Within PET-OMat-S (machine-learned potential), InGaTa2O8 [Cm] is found to have a bulk modulus K of 161 GPa. Within DFT (r2SCAN), perovskite Ti3AlN (+1.5% biaxial strain parallel to (111)) is found to have an a-axis lattice constant of 4.134 Å, a calculated density of 4.341 g cm⁻³, an avg. NN distance rNN of 2.232 Å, a d_min(N–first shell) of 2.067 Å, a first-shell N bond distance (max.) of 2.067 Å and an out-of-plane strain normal to (111) of -1.769 %. Experimentally, unstrained Ti3AlN (cubic, Pm-3m) has a = 4.112 Å. Within evGW0@PBEsol, rhombohedral lanthanum tungsten oxide (La6WO12) [R-3, rhombohedral] is found to have a calculated bandgap of 5.29 eV. Within DFT-PBEsol, tetragonal Pd-Ni-Au compound Pd3NiAu2 [P4/mmm, tetragonal] (remark: without LO-TO splitting) is found to have a maximum zone-center phonon frequency (no LO-TO splitting) of 239 cm⁻¹. Within r²SCAN+D3(BJ), ScOI [C2/m] (-3% biaxial strain in the (100) plane) is found to have an electron effective mass m* of 1.47 m_0. Within DFT-PBEsol, tetragonal yttrium gold zinc germanide (YAuZn2Ge) [I4mm, tetragonal] (remark: without LO-TO splitting) is found to have a maximum zone-center phonon frequency (no LO-TO splitting) of 231 cm⁻¹. trigonal gallium aluminum nitride (Ga3AlN4) [P3m1, trigonal] (+1.6% [0001] uniaxial strain, lateral dimensions fixed) was studied in DFT-PBEsol, where its electron effective mass m* equals 0.20 m_0. Within DFT-PBEsol, monoclinic Rh-Pt-Cu compound Rh3PtCu4 [P2/m, monoclinic] is found to have an average DOS within approximately ±0.2 eV of the Fermi level of 0.876 states/eV per atom. TiVGe4 [F222] (+1.6% biaxial strain in the (001) plane) was studied in DFT (r2SCAN), where its first-shell Ti bond distance (max.) equals 2.886 Å and its out-of-plane strain normal to (001) equals -0.735 %. rhombohedral magnesium scandium manganese sulfide (Mg2Sc3MnS8) [R-3m, rhombohedral] (at a pressure of 1 GPa) was studied in DFT-PBEsol, where its average DOS within approximately ±0.4 eV of the Fermi level equals 0.162 states/eV per atom, its spin polarization near EF equals 74.22 % and its largest on-site spin moment equals 3.591 Bohr magnetons. Within DFT (r2SCAN), orthorhombic Co-Sn-Al compound Co6Sn5Al [Cmmm, orthorhombic] is found to have a calculated density of 9.213 g cm⁻³, an avg. NN distance rNN of 2.633 Å, an a-axis lattice constant of 4.338 Å, a lattice parameter b of 13.12 Å, a cell parameter along the c axis of 6.169 Å and a ⟨dNN⟩ (Sn site, 8-fold coordination) of 2.676 Å. CrAg3S4 [P-43m] was studied in hybrid DFT (HSE06), where its magnetic moment per atom equals 0.17 μB/atom. Within DFT-PBEsol, rhombohedral Nb-Ti compound Nb6Ti7 [R-3m, rhombohedral] is found to have a calculated density of 6.769 g cm⁻³, an avg. NN distance rNN of 2.662 Å, an a-axis lattice constant of 5.183 Å, a cell parameter along the c axis of 28.23 Å and a mean first-shell distance at the Ti site of 2.811 Å. orthorhombic V3CP [Cmcm, orthorhombic] was studied in optB88-vdW, where its average DOS within approximately ±0.2 eV of the Fermi level equals 0.758 states/eV per atom. monoclinic WPO4F [C2/c, monoclinic] was studied in DFT-PBEsol, where its calculated bandgap equals 0.00 eV. orthorhombic manganese carbide (Mn2C) [Pnnm, orthorhombic] was studied in PBEsol+SOC, where its magnetic moment per atom equals 1.00 μB/atom.